First-principles data

When the fourth intermediate in the aqueous cleavage of the Si-N bond of Si(NH2)3-NH2 (a cluster model of silicon nitride) by H3PO4 (4 further explicit waters, etchant at 1 mol/L, associative path; at this point: adduct) is calculated with ωB97M-V/SMD//B3LYP-D4, the Si-N Wiberg bond order (bond to the leaving group) is 0.44, the intrinsic atomic orbital charge on the central Si is 1.73 e and the intrinsic atomic orbital charge on the leaving N is -0.76 e.

We ran rev-vdW-DF2 on the band of the rock of NH2 bonded to Si (one mode per cell) at the reacting site before the step N-HfCl3* + N2H4 → N-HfCl2(NHNH2)* + HCl (earlier: HfCl4 binds at N-H and loses Cl as HCl) on β-Si3N4(0001) functionalized with NH2 at 6.0/nm² and NH at 6.0/nm² (cell covering 1.5 square nanometres) (remark: not checked against measurements; less sure, as it couples to atoms that were held) and found that its infrared intensity (per cell, field normal to the surface) is 26 km/mol.

When a Ga atom (bonded to 4 O; 3.51 Å from the defect) at an O vacancy holding two H (charge +2; as one H on metal and a hydroxyl; the missing O was bonded to 2 Ga and 1 Zn; nearest metals Ga at 1.9 Å, Ga at 1.9 Å, Ga at 3.5 Å, Zn at 3.8 Å and Ga at 3.8 Å) in amorphous GaZnO_x (Ga/Zn = 1/1) is calculated with r2SCAN (remark: such values missed their lab check; a learned potential made the glass; includes a lasting rearrangement of the glass), the quadrupole coupling C_Q of ⁷¹Ga is -17.7 MHz and the field-gradient asymmetry η is 0.28.

When the Al_C defect in 4H-silicon carbide (at the k site of C, total magnetic moment 0 μ_B for q = +5 and 1 μ_B for q = +4) is calculated with r2SCAN (remark: it has rearranged away from the named sites; an unsure charge correction; one charge would lose its carrier to a band; such values missed their lab check), the emission width at 0 K (electron capture at charge +5) is 0.38 eV.